Calculated properties

When β-phase Si3N4(10-10) with 4.5 NH2 and 4.5 NH per nm² and 0.8 HF per nm² adsorbed on it (1.32 nm² cell) is calculated with r2SCAN+rVV10, the valence band maximum of the slab's upper half relative to vacuum is -4.56 eV and the lowest unoccupied state in the upper half of the slab, referenced to the vacuum level is -0.69 eV.
When the Br-capped Si(100)-(2×1) dimer surface, one Br per dimer atom, after F substitution of 3.4 Br per square nanometre (1.18 nm² cell) is calculated with r2SCAN+rVV10 (remark: this method missed its lab check on level shifts), the valence band maximum of the slab's upper half relative to vacuum is -6.26 eV and the lowest unoccupied state in the upper half of the slab, referenced to the vacuum level is -5.00 eV.
We ran r2SCAN+rVV10 on initially bare α-Al2O3(1-102), after replacing 12.3 O per nm² by S (1.22 nm² cell) (remark: a rebuilt layer, which a real surface needn't reach) and found that its valence band maximum of the slab's upper half relative to vacuum is -6.58 eV and its lowest unoccupied state in the upper half of the slab, referenced to the vacuum level is -3.32 eV.
We ran HSE06//r2SCAN+rVV10 on initially bare monoclinic WO3(001), after replacing 2.8 O per nm² by S (1.08 nm² cell) and found that its valence band maximum of the slab's upper half relative to vacuum is -7.96 eV and its lowest unoccupied state in the upper half of the slab, referenced to the vacuum level is -6.03 eV.